Simulation summary

PBEsol+U gives tetragonal Rb3NiO2 (P4_2/mnm) (magnetic moments reversed on every other (001) plane) a calculated lowest direct band-gap energy E_dir of 1.565 eV.
GGA-PBEsol predicts that a freestanding sheet of NbWTe4 has a density of states within about 0.2 eV of the Fermi energy of 0.717 states/eV per atom.